Calculated properties

[PBEsol] TaV₃B₄ in P-1: D(E) averaged from about 0.4 eV below to about 0.4 eV above EF = 0.316 states/eV per atom, ΔE vs. Cm order = 1.457 meV atom⁻¹
[HSE06] FePd₃Ni₄ in I4/mmm: volume = 13 Å³/atom
[r2SCAN] CuGe₄ in P3₁21: theoretical density = 6.536 g/cc, mean nearest-neighbor separation = 2.512 Å, lattice parameter a = 6.142 Å, unit cell dimension c = 8.260 Å, mean distance between the copper site and the 8 closest atoms = 2.576 Å
[PBEsol] Zn₃PrBi₂ in P-3m1: theoretical density = 9.324 g/cc, mean nearest-neighbor separation = 2.963 Å, lattice parameter a = 4.921 Å, unit cell dimension c = 6.412 Å, mean distance between the Zn site and its first-shell neighbors = 3.111 Å
[PET-OMat-S (machine-learned potential)] MoNi₃Si₅ in P3m1: B0 = 157 GPa
[rVV10] C₂₀H₁₀N₂ in P-1, at 2 GPa (remark: doubtful): orientationally averaged effective hole mass (harmonic average) = 2.577 m_0
[PBEsol] Nb₇Mo in I4/mmm: calculated band gap = 0.0 eV
[HSE06] HgPbSTe in R3m: calculated Eg^dir = 0.793 eV, orientationally averaged effective hole mass (harmonic average) = 0.465 m_0
[SevenNet-l3i5 (machine-learned potential)] Ag₄SnSiS₂Te₄ in Cm, +2.4% uniaxial strain along [010] (remark: doubtful: it relaxed to a cell whose proportions differ from the given one's by over 8%): volume = 29 Å³/atom
[PET-OMAD-S+D3(BJ) (machine-learned potential)] V₂Se₃SH₂ in Cm: arithmetic mean of the Voigt and Reuss shear moduli = 45.73 GPa, E_Hill = 114.1 GPa, Γ-point frequency of the computational cell's topmost phonon branch = 1348 cm⁻¹, ΔE vs. Pm order = 0.754 meV atom⁻¹, isotropic Poisson ratio (VRH) = 0.248
[HSE06] Cs₂InBiI₆ in R3: calculated band gap = 1.3 eV
[AM05] Y₃TiO in Pm-3m: magnetic moment = 0.2 μB/atom